We ran r2SCAN meta-GGA on trigonal GaAu6La2 (space group P-3m1) and found that its atomic volume is 22 A^3/atom.
When cubic GaIrGe (space group F-43m) is calculated with r2SCAN meta-GGA, the atomic volume is 17 A^3/atom.
When K4V2O3(SO4)4 (space group P-1) is calculated with r2SCAN meta-GGA, the atomic volume is 15 A^3/atom.
When rhombohedral AmO2F2 (space group R-3m) is calculated with r²SCAN+rVV10, the atomic volume is 15 A^3/atom.
When orthorhombic NiLa3 (space group Cmcm) is calculated with r2SCAN meta-GGA, the atomic volume is 31 A^3/atom.
We ran r2SCAN meta-GGA on trigonal FeMg2EuH8 (space group P-3m1) and found that its atomic volume is 9 A^3/atom.
We ran r2SCAN meta-GGA on rhombohedral OsFrF6 (space group R-3) and found that its atomic volume is 19 A^3/atom.
When triclinic Al7Ag3 (space group P-1) is calculated with r2SCAN meta-GGA, the atomic volume is 16 A^3/atom.
When hexagonal Bi2BaS4 (space group P-6) is calculated with r²SCAN+rVV10, the atomic volume is 27 A^3/atom.
We ran r2SCAN meta-GGA on orthorhombic Zn6Au5Ag (space group Immm) and found that its atomic volume is 16 A^3/atom.
We ran r²SCAN+rVV10 on Sr3Bi2 (space group R-3c) and found that its atomic volume is 46 A^3/atom.
When tetragonal ZnPtZr2 (space group P4/mmm) is calculated with r2SCAN meta-GGA, the atomic volume is 18 A^3/atom.
We ran r2SCAN meta-GGA on LaInSn2 (space group P4/mmm) and found that its atomic volume is 27 A^3/atom.
We ran r2SCAN meta-GGA on monoclinic RuCa3C4 (space group C2/m) and found that its atomic volume is 16 A^3/atom.
When hexagonal Ga6Au3Ba2 (space group P-62m) is calculated with r2SCAN meta-GGA, the atomic volume is 23 A^3/atom.
When Nb3Ni2Si (space group Fd-3m) is calculated with r2SCAN meta-GGA, the atomic volume is 14 A^3/atom.